| compound | symmetry | functional | remark | heat of formation [eV atom⁻¹] | measured |
|---|---|---|---|---|---|
| CoCuAl | I4mm | PBEsol | - | -0.21 | - |
| RuNiPtAl | F-43m | LDA | doubtful: it includes the strain energy of another functional's geometry | -0.18 | - |
| Li2BaNb2O7 | I4/mmm | r2SCAN | - | -2.97 | - |
| Cs2ThBr6 | Fm-3m | PBEsol | - | -1.98 | - |
| TaS2 | R-3m | rev-vdW-DF2 | - | -1.18 | TaS2 (phase not stated): formation enthalpy -354 kJ/mol, or -1.223 eV/atom (298.15 K) |
| NaLuRhSb | P-43m | r2SCAN | - | -0.51 | - |
| Gd2Ni8SnGe | Immm | r2SCAN | - | -0.39 | - |
| Ga6AlN2As5 | Cm | r2SCAN | - | -0.36 | - |
| P4Se2S3 | C2/c | r²SCAN+D3(BJ) | - | -0.05 | - |
| Ti2InN | P63/mmc | HSE06 | doubtful: it includes the strain energy of another functional's geometry | -1.16 | - |
| La2SnO | P4/nmm | OFR2 | doubtful: it includes the strain energy of another functional's geometry | -2.02 | - |
| Cu5Sn4 | I4/mmm | r2SCAN | - | 0.20 | - |
| C18H10F2N2Te4 | P-1 | SevenNet-l3i5 (machine-learned potential) | doubtful: it includes the strain energy of another functional's geometry | -0.07 | - |
| Rb4HfTe4 | I-42m | HSE06 | - | -1.09 | - |
| CuInI4 | C2/m | PET-MAD-S 1.6 (machine-learned potential) | doubtful: it includes the strain energy of another functional's geometry | -0.57 | - |
| Ni2InBi | P4mm | r2SCAN | - | 0.17 | - |